DFT results

Sr2CdO3 (space group Immm), neutral Sr vacancy, 30-atom cell
functional: PBEsol+U+D3(BJ)
cell spin magnetic moment: 2 μB
maximum atom-resolved spin moment: 0.245 μB

CoMn2Ba3O9 (space group R3m), neutral cobalt antisite on the manganese site (site 2 of 2), 30-atom supercell
functional: DFT (r2SCAN)
cell spin magnetic moment: 3.998 μB
maximum atom-resolved spin moment: 2.557 μB